Computed values

[r2SCAN+rVV10] Cs₃In₅Cl₁₂ (Im3̄m, no. 229), (211) slab: surface energy per unit area = 0.1 J m-2
[r2SCAN] Pd₂CuSn (P4/mmm, no. 123): shear modulus μ = 50 GPa, tensile modulus = 135 GPa
[HSE06] Hg₃S₂O₇ (C2, no. 5): calculated direct band gap = 2.94 eV, calculated band-gap energy (incl. SOC) = 2.96 eV
[r2SCAN with the gap of HSE06, with independent particles] TiSn₆O₈ (F4̄3m, no. 216): k_film(248 nm) = 1.02, thin-film refractive index (n) at λ = 248 nm = 2.53
[Boltzmann equation in r2SCAN+rVV10] ZnSb₂ (P2₁/c, no. 14), temperature: 300: Tr(κL)/3 at room temperature from DFT (r2SCAN) and the Boltzmann transport equation = 6.83 W/(m K), κ_lat along the lowest-conductivity axis (T = 300 K, BTE, r²SCAN) = 5.70 W/(m K), max-to-min anisotropy ratio of the phonon thermal conductivity at room temperature from r²SCAN BTE calculations = 1.58, average phonon broadening relative to mode frequency at room temperature from the BTE with the r2SCAN functional = 0.98 %, fractional contribution of intermode tunnelling to κph at room temperature from the phonon Boltzmann equation in r2SCAN = 1.64 %
[r2SCAN] Ta9MnFe10Sb10 (P-4m2): minimum plasma frequency over all directions = 0.01 eV, max. eigenvalue of the ωp tensor = 0.62 eV, intraband plasma frequency for a-axis polarisation = 0.62 eV, ωp,b = 0.62 eV, plasma frequency along the c axis = 0.01 eV, √⟨v_F²⟩ = 1.39 10⁵ m/s
[Slack's formula on r2SCAN+U's elastic constants] Ta₂V₄O₉ (P3̄c1, no. 165): κL (Slack, 300 K) = 3.0 W/(m K)
[r2SCAN] BePO2N (Cc): volume = 10 Å³ per atom
[r2SCAN+rVV10] Cd₃SeS₂ (I4/mmm, no. 139): ΔHf = -0.7 eV/atom
[r2SCAN] LaCr₇O₁₂ (Im3̄, no. 204): ΔHf = -2.5 eV/atom
[r2SCAN+rVV10] Sc₂Zn₂O (Fd3̄m, no. 227), (110) slab (remark: perhaps lowered by a distortion): surface energy per unit area = 0.9 J m-2
[Meep, on r2SCAN] SrOs₃RhB₄ (P1̄, no. 2): extinction ratio of the wire grid at 365 nm = 38.3 dB, wire-grid polarizer transmittance at 365 nm = 63 %
[r2SCAN+rVV10] KAlTaN₃ (Cc, no. 9): dn_avg/dP = 0.55 10⁻³ per GPa, maximum stress-optic constant C = 9.97 per TPa, largest longitudinal-mode acousto-optic figure of merit = 1.86 10⁻¹⁵ s³/kg, maximum Brillouin figure of merit n⁷p²/(ρv) = 73.0 10⁻⁹ m² s/kg
[an independent-particle absorption spectrum (r2SCAN, shifted to HSE06's gap)] ZnSn₂O₃ (Cmc2₁, no. 36): calculated optical absorption edge minus bandgap = 0.31 eV, optical anisotropy Δn (589 nm) = 0.055, 589 nm refractive index = 2.37
[r2SCAN+rVV10] K4Te3S3 (P1), (010) surface (remark: perhaps lowered by a distortion): surface energy per unit area = 0.4 J m-2
[r2SCAN] TaCo4Ga3 (R-3m): magnetic moment = 0.3 μB per atom
[Boltzmann equation in r2SCAN, with Co's mass set to 27] CoBO3 (R-3c), temperature: 300, mass of: Co, mass: 27.0: relative coherence contribution to the lattice thermal conductivity at room temperature (BTE, r2SCAN, one element's mass changed) = 1.00 %, Γ_4ph/Γ_total of heat-carrying phonons at room temperature (r2SCAN, BTE, mass of one element changed) = 3.0 %, mean free path Λ50 at which the normalized cumulative κ_lat reaches 0.5 (r²SCAN BTE, one element's mass modified, T = 300 K) = 70.1 nm, lattice thermal conductivity along the a axis at room temperature from the Boltzmann transport equation in r2SCAN with the atomic mass of one element changed = 80.19 W/(m K), κL along b at room temperature (r2SCAN, phonon BTE, modified mass for one element) = 80.19 W/(m K), κL along c at room temperature (r2SCAN BTE, mass of one atomic species changed) = 78.55 W/(m K)
[r2SCAN+rVV10] γ-CuBe: shear modulus μ = 82 GPa, tensile modulus = 210 GPa
[r2SCAN] PbPt₃O₆ (Cmmm, no. 65): ΔHf = -0.7 eV/atom
[r2SCAN] HgCdZn (I4mm): magnetic moment = 0.0 μB per atom
[rev-vdW-DF2] Ga₂S₃ (R3̄m, no. 166): calculated E_gap = 0.1 eV [observed: Ga2S3 (Cc): band gap = 2.8 eV]
[r2SCAN] InGeSbTe₄ (Pnma, no. 62): volume = 33 Å³ per atom
[HSE06] chalcopyrite ZnSnP2 (I-42d): magnetic moment = 0.0 μB per atom
[r2SCAN+rVV10] defect chalcopyrite ZnGa₂Se₄: magnetic moment = 0.0 μB per atom